Calculated properties

HSE06+D3 predicts that Ga5AsTe4 in R3m has a computed minimum direct energy gap of 1.39 eV, a density of 5.67 g cm⁻³ and a formation energy ΔEcp relative to the most competing phases of 18 meV atom⁻¹.